First-principles data

| compound | system | theory | remark | result |
|---|---|---|---|---|
| aqueous oxidation of the Ge-H bond of GeH(GeH3)2-H (a cluster model of germanium) by H2O2 with NH3 | one-step oxidation mechanism, with 3 additional explicit waters, etchant as a preformed complex at 1 M | PBE0-D3(BJ)/SMD//B3LYP-D4 | this method missed its lab check | Gibbs energy of the reactant complex relative to the separated reactants (25 °C) 21.4 kJ/mol; Gibbs energy of the transition state relative to the separated reactants (Ge-O forms, H-O forms, Ge-H breaks, O-O breaks and H transfer, 25 °C) 125.7 kJ/mol; Gibbs energy of the product complex relative to the separated reactants (25 °C) -331.1 kJ/mol |
| the aqueous cleavage of the Si-Sb bond of SiH2(OH)-SbH2 (a cluster model of antimony-doped silicon) by OH⁻ | 3 further explicit waters, etchant at 1 mol/L, associative path | r2SCAN-D4/SMD//B3LYP-D4 | this method missed its lab check | Gibbs energy of the reactant complex relative to the separated reactants (25 °C) -15.7 kJ/mol; Gibbs energy of the first transition state relative to the separated reactants (Si-O forms, 25 °C) 37.8 kJ/mol; Gibbs energy of the first intermediate relative to the separated reactants (adduct, 25 °C) 3.6 kJ/mol; Gibbs energy of the second intermediate relative to the separated reactants (with the bond broken and a new group on the center, 25 °C) -50.3 kJ/mol; Gibbs energy of the third transition state relative to the separated reactants (H transfer, 25 °C) -31.0 kJ/mol; Gibbs energy of the product complex relative to the separated reactants (25 °C) -78.4 kJ/mol |